First-principles data

According to HISS, MnCo4Ga3 [R-3m] (-3.6% biaxial strain in the (0001) plane) has a calculated VBM–CBM gap of 0.00 eV.

According to PBEsol, tetragonal scheelite BiVO4 [I41/a] (+2% uniaxial strain along [001], other dimensions held) has a strain energy of 2.723 meV/atom and a uniaxial stress σ (positive in tension) of 3.373 GPa.

At the PBEsol level, ScZrZnCd [I4/mmm] shows a bulk modulus of 93 GPa.

According to optB88-vdW, Cs2HfCl4Br2 [No. 12] (remark: doubtful) has a conduction-band effective mass of 2.10 m₀.

According to vdW-DF3-opt1, TlSiS3 [No. 162] (+1.5% (0001) biaxial strain, out-of-plane dimension fixed) has a lowest zone-center optical phonon frequency (negative if imaginary) of 25.57 cm⁻¹.

According to HSE06, LaYV2O8 [No. 82] has a calculated VBM–CBM gap of 4.53 eV.

According to r2SCAN, Zn3Pt6CoNi2 [No. 12] has an electronic density of states near the Fermi level (within about 0.4 eV) of 0.544 states/eV per atom, a spin polarisation near the Fermi level of -42.47 %, an arithmetic mean of the Voigt and Reuss shear moduli of 82.39 GPa, a VRH-averaged elastic modulus E of 218.9 GPa, a largest local magnetic moment (spin contribution) of 2.283 Bohr magnetons and a ν_VRH of 0.329.

At the PBEsol level, Pb3SnSe3Te [No. 160] (-2% (0001) biaxial strain) shows a volume per atom of 28.5 A^3/atom.